We ran GAM on ZnAl2Se4 [Fd-3m] and found that its longitudinal speed of sound in a polycrystal is 4.636 km/s, its transverse speed of sound in a polycrystal is 2.605 km/s and its elastic Debye temperature is 305.6 K. We ran r²SCAN on WO3 [Pm-3m] and found that its longitudinal speed of sound in a polycrystal is 7.902 km/s, its transverse speed of sound in a polycrystal is 4.399 km/s and its elastic Debye temperature is 608.0 K. Experimentally, WO3 (phase not stated) has a Debye temperature of 380 K (1 to 55 K, calorimetric, heat capacity). We ran GGA-PBEsol on Mg3Lu2ScN3O3 [C2/m, #12] and found that its longitudinal speed of sound in a polycrystal is 7.150 km/s, its transverse speed of sound in a polycrystal is 4.411 km/s and its elastic Debye temperature is 645.2 K. We ran GGA-PBEsol on Na3LiTi4Ir4Sn4 [P-43m, #215] and found that its longitudinal speed of sound in a polycrystal is 4.863 km/s, its transverse speed of sound in a polycrystal is 2.583 km/s and its elastic Debye temperature is 339.8 K.